quartz-type GeO₂, (0001) slab, t_film = 11.6 Å by r²SCAN+rVV10 -> theoretical band gap 3.9 eV; vs measured: bulk GeO2 (hexagonal, quartz type, P3121): band gap = 6.6 eV
β-AgMgSb in P4/nmm, neutral Mg-on-Ag antisite, 24-atom cell by PBE -> density of states within about 0.4 eV of the Fermi level 0.283 states/eV per atom
AcN in P63mc, (10-10) surface, 11.0 Å film by PBEsol -> ionization energy 2.0 eV
Si2CGe in R3m, neutral Ge-on-Si antisite (4-fold site), 28-atom cell by LDA -> largest shift of a host atom 0.076 Å
CuPt-ordered GaP₀.₅As₀.₅ in R3m, rhombohedral, neutral P-site vacancy, 28-atom supercell by PBEsol (remark: doubtful) -> net spin moment of the cell 1.033 μB
hexagonal CaGa₂ in P6₃/mmc, hexagonal, (101̄0) slab, t_film = 15.3 Å by LDA -> density of states within about 0.2 eV of the Fermi level 0.495 states/eV per atom
rhombohedral GeSb₂Se₂Te₂ in R3m, rhombohedral, As at the Se position (3-fold site), 5.56% As-doped by rVV10 -> theoretical gap between filled and empty levels 0.000 eV
beta-MgCl₂ in P3̄m1, trigonal, with +1% equibiaxial strain applied parallel to (0001) by HSE06@PBE -> theoretical widest gap near the Fermi level 6.556 eV, theoretical gap between filled and empty levels 6.556 eV; vs measured: unstrained MgCl2 (R-3m): band gap = 9.2 eV